DFT results

We ran r2SCAN on an O atom (bonded to 2 In and 1 Ga; 3.70 Å from the defect) at an O vacancy (charge 0; the missing O was bonded to 2 In and 1 Ga; nearest metals In at 1.9 Å, In at 2.0 Å, Ga at 2.9 Å, Zn at 3.9 Å and Zn at 4.0 Å) in amorphous InGaZnO4 of low density (5.53 g/cm³) (remark: such values missed their lab check; a learned potential made the glass) and found that its nuclear quadrupole coupling constant C_Q of ¹⁷O is 5.11 MHz and its asymmetry ηQ of the quadrupole coupling tensor is 0.22.